First-principles data

formula & case & method & remark & result \\
\hline
hydroxylated monoclinic HfO$_{2}$($\bar{1}$11) slab with a terminal OH density of 2.3 nm⁻² and a bridging OH density of 2.3 nm⁻² & reaction O-H* + MoF6 → O-MoF5* + HF (with that O pulled off the surface), lateral cell area: 1.31 nm² & rev-vdW-DF2//r2SCAN+rVV10 & r2SCAN+rVV10 missed its lab check on barriers; a lower path may exist & transition-state energy (relative to the separated reactants) -1.36 eV \\
bare W(110) slab & reaction Hf(NMe2)4 → Hf(NMe2)3* + NMe2* (Hf(NMe2)4 = tetrakis(dimethylamido)hafnium) at a full inhibitor layer of pentanenitrile (bound by BuCN → C5H8N* + ½ H2; 2.7 per nm²), lateral cell area: 1.48 nm² & rev-vdW-DF2//r2SCAN+rVV10 & not checked against measurements & transition-state energy (relative to the separated reactants) 1.22 eV; activation barrier (from the adsorbed state) 1.99 eV; shift of the transition-state energy by the inhibitor (inhibited less uninhibited surface, each at its best site) 4.22 eV; reaction energy (from the separated reactants to the adsorbed products) 0.63 eV \\
bare Ru(0001) slab & reaction [C6H6N]* + HfCp2Me2 → Me* + [C6H6N]Hf(C5H5)2Me* (HfCp2Me2 = bis(cyclopentadienyl)dimethylhafnium) at a full inhibitor layer of aniline (bound by aniline → C6H6N* + ½ H2; 1.9 per nm²), lateral cell area: 1.57 nm² & rev-vdW-DF2//r2SCAN+rVV10 & not checked against measurements; from a constrained structure, not a true saddle & transition-state energy (relative to the separated reactants) -0.44 eV; activation barrier (from the adsorbed state) 0.28 eV \\
bare Cu(111) slab & reaction TiBr4 → TiBr3* + Br* at a full inhibitor layer of aniline (bound by aniline → C6H6N* + ½ H2; 5.4 per nm²), less one molecule per cell,, lateral cell area: 1.48 nm² & rev-vdW-DF2//r2SCAN+rVV10 & not checked against measurements; an inhibitor lifts off the surface, over an unknown barrier; from a constrained structure, not a true saddle; includes a rearrangement of the surface; the inhibitors move aside, over an unknown barrier; the top may be a constrained point on the way into the layer & transition-state energy (relative to the separated reactants) 0.43 eV; shift of the transition-state energy by the inhibitor (inhibited less uninhibited surface, each at its best site) 1.61 eV \\
bare TiN(100) & reaction LaCp3 → La(C5H5)2* + C5H5* (LaCp3 = tris(cyclopentadienyl)lanthanum) at a full inhibitor layer of butanethiol (bound by BuSH → C4H9S* + ½ H2; 5.6 per nm²), less one molecule per cell,, 1.78 nm² cell & r2SCAN+rVV10 & not checked against measurements; from a constrained structure, not a true saddle; the reference layer relaxed to a lower form & transition-state energy (relative to the separated reactants) 4.82 eV; activation barrier (from the adsorbed state) 5.65 eV; shift of the transition-state energy by the inhibitor (inhibited less uninhibited surface, each at its best site) 5.59 eV \\